Calculations on a Ga atom (neighbours O at 1.80, 1.83 and 1.90 Å; H at 1.58 Å; nearest metal In at 2.95 Å; 1.58 Å from the defect) at an O vacancy holding one H (charge +1; as H on metal; the missing O was bonded to 2 In and 1 Ga; nearest metals Ga at 1.9 Å, In at 2.1 Å, In at 2.5 Å, Ga at 3.5 Å and In at 3.5 Å) in a-InGaZnO₄ cooled at a rate of 270 × 10¹² K/s with r²SCAN (remark: such values missed their lab check; a learned potential made the glass) yield a C_Q(⁷¹Ga) of 25.7 MHz and an asymmetry ηQ of the quadrupole coupling tensor of 0.41.